crystal, space group, functional, specific surface energy [J m-2]
orthorhombic GdMg₂Au(001) surface, Cmcm, DFT-r2SCAN, 1.03